First-principles data

* Si(100)-(2×1):F with one F on each dimer atom, etch step (*Si)2(*SiF)Si• + IF5(g) → (*Si)2(*SiF)SiF + IF4(g) (the dangling bond taking F from IF5), 1.18 nm^2 surface supercell: transition-state theory on RPBE//r2SCAN+rVV10 (remark: r2SCAN+rVV10 missed its lab check on barriers; semilocal DFT tends to lower or remove radicals' barriers) log10(rate/s⁻¹) per free site, from the gas at 1 Torr and 25 °C -4.8, log10(rate/s⁻¹) per free site, from the gas at 1 Torr and 250 °C -2.0, log10(rate/s⁻¹) per free site, from the gas at 1 Torr and 600 °C -0.3
* rutile TiO₂ supercell (16 formula units) with 1 Si substituting for Ti, stress-free, space group Fmm2, the ideal rutile cell's axes a ≤ b: DFT (PBEsol) (remark: not checked against measurements; functionals disagree on whether it's polar; the cell is polar, so this may be a frozen ferroelectric's response; undoped rutile TiO2 comes out much too soft; includes local shifts around the defects) point-charge polarization with formal ionic charges 2.5 μC/cm2
* the Wulff shape of antipolar orthorhombic (Pbca) HfO2, long axis a, bare, built from the faces (001), (010), (011), (100), (201), (210), (211): r2SCAN+rVV10 (remark: not checked against measurements) area share of the (210) faces 0.0 %
* gas-phase dissociative electron attachment e⁻ + SiH(OMe) → Si(OMe)⁻ + H: r2SCAN-D4//ωB97X-D3(BJ) (remark: not checked against measurements) thermochemical threshold at 0 K 2.40 eV
* reaction cyclo[CH(SiI)CHCHCHCH]* → cyclo[CH(Si)CHCHCHCH]* + I* on Si-terminated hexagonal MoSi2(10-11): harmonic transition-state theory on rev-vdW-DF2 (remark: this method missed its lab check on barriers) log10(k_f/s⁻¹) at 200 °C 7.2, log10(k_f/s⁻¹) at 300 °C 8.0, log10(k_f/s⁻¹) at 400 °C 8.7
* amorphous phase of InGaZnO₄ (3 K/ps quench), In atom (neighbours O at 2.02, 2.03, 2.14, 2.26 and 2.61 Å; nearest metal Ga at 3.16 Å; 4.32 Å from the defect) at an O vacancy (charge +1; the missing O was bonded to 3 Ga; nearest metals Ga at 1.8 Å, Ga at 2.0 Å, Ga at 2.4 Å, Ga at 2.8 Å and Zn at 3.4 Å): HSE06 on r2SCAN geometries (remark: not checked against measurements; a learned potential made the glass; this method's Ga and In couplings were 30 to 70% too small in two measured radicals; the isotropic part lacks core polarization; this form is never the stable one in HSE06) ¹¹⁵In Fermi contact hyperfine coupling -24.0 MHz, smallest-magnitude eigenvalue of the In-115 hyperfine matrix -22.8 MHz, principal ¹¹⁵In hyperfine coupling constant of intermediate magnitude -24.0 MHz, ¹¹⁵In HFCC (largest-magnitude principal component) -25.1 MHz
* gas-phase reaction HfF3 → HfF2 + F: a collision-limit estimate on CCSD(T)//PBE0-D3(BJ) (remark: not checked against measurements) common logarithm of an upper bound on the high-pressure-limit rate constant in s⁻¹ at 200 °C -54.1, common logarithm of an upper bound on the high-pressure-limit rate constant in s⁻¹ at 300 °C -41.7, common logarithm of an upper bound on the high-pressure-limit rate constant in s⁻¹ at 400 °C -33.1
* (101) surface of α-cristobalite SiO₂ with a single-silanol density of 4.9 nm⁻², etch step (*O)SiF3 + NH3(g) → *OH + SiF3(NH2)(g) (NH3 breaking the last Si-O back bond; once the site has reacted with 2 HF), supercell cross-section 1.63 nm²: r2SCAN+rVV10 Si-N distance at the transition state (a bond that the reaction forms) 1.77 Å, O-H distance at the transition state (a bond that the reaction forms) 1.66 Å, scissile N–H bond length in the transition structure 1.07 angstrom, scissile Si–O bond length in the transition structure 2.77 angstrom
* monoclinic (P21/c) ZrO2 with La on 18.8% of the cation sites and compensating vacancies on 4.69% of the O sites, stress-free, one quasi-random Zr26La6O61 cell: DFT-LDA (remark: not checked against measurements) ε_∞ (mean) 5.12
* 3-layer stack of H-MoTe2 in AbA BcB CaC stacking, stacking written from the bottom layer up, anion sites capitalized, field-effect doping with two symmetric gates, 300 K electronic temperature, no relaxation upon doping: DFT-LDA (remark: not checked against measurements; rough if the carriers fill a light pocket) E_F − E_VBM at a hole doping of 3×10¹³ cm⁻² 13 meV, E_F − E_VBM at a hole doping of 1×10¹³ cm⁻² 42 meV, E_F − E_VBM at a hole doping of 0.3×10¹³ cm⁻² 75 meV, Fermi energy measured from the conduction band edge at a sheet electron density of 0.3×10¹³ cm⁻² -71 meV, Fermi energy measured from the conduction band edge at a sheet electron density of 1×10¹³ cm⁻² -38 meV, Fermi energy measured from the conduction band edge at a sheet electron density of 3×10¹³ cm⁻² -3 meV
* rutile-phase TiO₂ containing 2 Al in place of Ti and 1 vacant O site per 8 formula units, lowest arrangement found, (110) film strained 50% of the way to the lattice of RuO2, space group Cm, the ideal rutile cell's axes a ≤ b, single domain at 0 K and fixed strain: r2SCAN+rVV10 with PBEsol's Born charges and ε∞ (remark: this method missed its lab check; undoped rutile TiO2 comes out much too soft) minimum eigenvalue of the total (electronic + ionic) dielectric tensor 30.2, second-largest eigenvalue of the total (electronic + ionic) dielectric tensor 30.5, highest principal value of the static permittivity tensor 92.0
* Ag (Fm-3m), V on Ag's site at the coherent twin boundary on (111): PBEsol on r2SCAN geometries (remark: not checked against measurements) ΔE_seg (site adjacent to the fault plane, nearest position, negative = segregation favored) 0.028 eV, E_seg at the most stable site near the fault, negative for binding 0.011 eV
* Cu(111) (clean surface), reaction Ru(tmm)(CO)3 → Ru(tmm)(CO)2* + CO* (Ru(tmm)(CO)3 = tricarbonyl(trimethylenemethane)ruthenium) at a full inhibitor layer of butanethiol (bound by BuSH → C4H9S* + ½ H2; 6.1 per nm²), less one molecule per cell,, simulation cell cross-section 1.48 nm²: r2SCAN+rVV10 (remark: not checked against measurements; from a constrained structure, not a true saddle; the inhibitors move aside, over an unknown barrier) transition-state level, with the zero of energy at the separated reactants 1.98 eV, activation barrier from the adsorbed state 2.54 eV, ΔE_TS = E_TS(with inhibitor) − E_TS(without inhibitor), best site on each surface 2.74 eV
* silicon-rich a-SiN:H ([H] = 13 at.%, cell composition Si₅₂N₅₆H₁₆), reaction Si-N + H2 → Si-H + H-N of one molecule with one Si-N bond, at one 1.79 Å bond picked for a low transition state, with the attacked Si bonded to 2 N and 2 Si, and the leaving N to 3 Si at angles of 112° and 115° to the bond, at the transition state: r2SCAN+rVV10 (remark: the glass is a bond-switching model; the attacked bond doesn't fully break) magnitude of the imaginary frequency with all other glass atoms fixed 1333 1/cm, Si–N distance (attacked atom to leaving atom) 1.93 angstrom, interatomic distance from the attacked Si center to the attacking H of the reacting molecule 1.82 angstrom, d(H_attacking–H_transferred) 1.06 angstrom, distance between the leaving-group nitrogen and the transferring hydrogen 1.28 angstrom
* diamond-cubic germanium, Gaᵢ center, lowest-energy structure on the migration pathway: HSE06 hybrid DFT (remark: the same calculation in r2SCAN missed its lab check) principal value of the isotropic elastic dipole tensor, P, for q = +1 and E_F = E_VBM (positive = expansive) 10.1 eV
* the Mo vacancy on bcc Mo(110), ideal cut: RPBE + transition-state theory with r2SCAN vibrations (remark: the same calculation in r2SCAN missed its lab check on pure metals' adatoms) log10 of the surface-defect hopping diffusivity in cm²/s at 300 °C, parallel to [001] -12.2, log10 of the surface diffusion coefficient for mass transport times layer thickness, δD_s in cm³/s, along [001] at 100 °C -43.7, log10 of the surface diffusion coefficient for mass transport times layer thickness, δD_s in cm³/s, along [001] at 300 °C -31.4, log10 of the surface diffusion coefficient for mass transport times layer thickness, δD_s in cm³/s, along [001] at 400 °C -28.0
* polar orthorhombic ZrO₂ (space group Pca2₁), (111)-oriented film under -2% epitaxial (biaxial) strain, coherent switching by the shift-across (SA) path through Pbcm: DFT-LDA (remark: the same calculation in r2SCAN+rVV10 missed its lab check; real films switch at far lower fields) intrinsic coercive field for forward switching, from the steepest slope of the energy path 13.4 MV/cm, backward-switching intrinsic E_c, from the steepest gradient of the energy–polarization path 13.4 MV/cm
* gas-phase ion-pair dissociation e⁻ + C₂H₅Br → CH₃CHBr⁺ + H⁻ + e⁻, parent molecule: bromoethane: ωB97M-V//ωB97X-D3(BJ) (remark: not checked against measurements) thermochemical threshold at 0 K 11.10 eV
* aluminium phosphide (AlP) (F4̄3m), γ-line for a rigid shift of 1/2[11̄0] on the (111) plane, glide-set slip: LDA on r2SCAN geometries (remark: not checked against measurements) unstable stacking energy, atoms relaxed only perpendicular to the fault plane 4246 mJ/m²
* the gas-phase reaction Te(NEt2)2 + H2O → Te(NEt2)(OH) + HNEt2: transition-state theory on ωB97M(2)//PBE0-D3(BJ) (remark: not checked against measurements; the barrier from the reactants' complex may be much higher) common logarithm of the pseudo-unimolecular rate constant in s⁻¹ at 200 °C with the co-reactant at 100 Pa -2.0, common logarithm of the pseudo-unimolecular rate constant in s⁻¹ at 300 °C with the co-reactant at 100 Pa -1.3, common logarithm of the pseudo-unimolecular rate constant in s⁻¹ at 400 °C with the co-reactant at 100 Pa -0.8
* clean Si(001)-2×1, reaction NH3(g) → NH2* + H* (dissociative adsorption) at neighbouring atoms of two dimers in one row (bare Ge and bare Ge), 2.36 nm² cell: HSE06-D3(BJ)//r2SCAN+rVV10 (remark: r2SCAN+rVV10 missed its lab check on barriers; a state with two lone dangling bonds may have a lower, spin-polarized form; the adsorbed state is at another site) activation energy from the adsorbed state 1.78 eV
* amorphous phase of In-Ga-Zn-O with 1:3:6 cation stoichiometry, O atom (neighbours Ga at 1.79 Å (which has 4 O), Zn at 1.89 Å (4 O), Zn at 1.97 Å (5 O)), defect-free quenched configuration #2, spectral broadening 1 eV, measured ZnO peak used as the energy calibration standard: r2SCAN with a full core hole (remark: not checked against measurements; a learned potential made the glass) cross section at the 1st of 2 maxima in the O K-edge NEXAFS spectrum 1.27 Mb, X-ray absorption cross-section σ at the 2nd of 2 O K-edge peaks 0.46 Mb
* the gas-phase reaction SrCp2 + HF → SrCpF + CpH: transition-state theory on ωB97M(2)//PBE0-D3(BJ) (remark: not checked against measurements; the saddle lies below the separated products; the reactants first form a complex; the barrier from the reactants' complex may be much higher) common logarithm of the pseudo-unimolecular rate constant in s⁻¹ at 200 °C with the co-reactant at 100 Pa 6.6, common logarithm of the pseudo-unimolecular rate constant in s⁻¹ at 300 °C with the co-reactant at 100 Pa 6.0, common logarithm of the pseudo-unimolecular rate constant in s⁻¹ at 400 °C with the co-reactant at 100 Pa 5.6
* gas-phase dissociative ionization e⁻ + Zn(allyl)Cl → ZnCl⁺ + allyl + 2 e⁻: CCSD(T)//ωB97X-D3(BJ) (remark: not checked against measurements) thermochemical threshold at 0 K 11.52 eV